{"compound": "the reaction SiHF3* → SiHF2* + F* on Si-terminated Mo5Si3(110)", "method": "rev-vdW-DF2", "Si–F distance in the transition state, breaking bond [Å]": 1.77, "magnitude of the imaginary vibrational wavenumber at the saddle point, slab kept rigid [1/cm]": 56, "total net Bader charge of the adsorbed species in the TS geometry [e]": -0.35, "zero-point energy contribution to the forward activation barrier [eV]": -0.03}
{"compound": "SiF4* dissociation to SiF3* + F* on the Si-terminated (011) surface of MnP-type RhSi, axes ordered b < a < c, with a precoverage of 15.2 Si per nm²", "system": "simulation cell of 1.58 nm² in the surface plane", "method": "rev-vdW-DF2", "Si–F distance in the transition state, breaking bond [Å]": 1.76, "magnitude of the imaginary vibrational wavenumber at the saddle point, slab kept rigid [1/cm]": 108, "total net Bader charge of the adsorbed species in the TS geometry [e]": -0.47, "zero-point energy contribution to the forward activation barrier [eV]": -0.05}